DFT results

When the (101) surface of V3Cr2Ru [P4/mmm] (5.5 Å film) is calculated with r²SCAN, the average DOS within approximately ±0.2 eV of the Fermi level is 0.929 states/eV per atom.
We ran GGA-PBEsol on a (10-10)-oriented NiInF₆ surface [R-3] (thickness t = 5.8 Å) and found that its net spin moment is 0.23 μB/atom.
We ran r²SCAN on Ga₂MgSe₃Te [C2] and found that its orientationally averaged effective hole mass (harmonic average) is 0.503 mₑ.
When a (001) film of Fe3Pt2 (about 9 Å thick ({100} on the underlying cubic axes), with Ru for the outermost Fe) is calculated with DFT-LDA, the net spin moment is 0.66 μB/atom.
We ran GGA-PBEsol on a (001)-oriented OsSbTe surface [P2₁/c] (thickness t = 9.2 Å) and found that its calculated bandgap energy is 0.00 eV.
When Re on the Al site in A15 AlV₃ (1 out of 8) is calculated with r²SCAN, the ΔE_sub is -0.82 eV.
We ran GGA-PBEsol on a neutral Y vacancy defect (site 3 of 3) in Sc₄Y₅Mg [P4/mmm] (40-atom cell, μ_i = μ_i(pure element)) and found that its formation energy is 1.94 eV.
When TaTi5O12 [C2/m] is calculated with HISS (remark: doubtful: the average over energy may be far from the value at the Fermi level itself, and can even change the other way), the average DOS within approximately ±0.4 eV of the Fermi level is 0.308 states/eV per atom.